DFT results

compound & system & theory & remark & formation energy with the Fermi level at midgap [eV] \\
\hline
B1 PbS & V$_{\mathrm{S}}$, in the growth limit that most favours this defect & r²SCAN+rVV10 with HSE06 band edges & further charges may be stable & 0.73 \\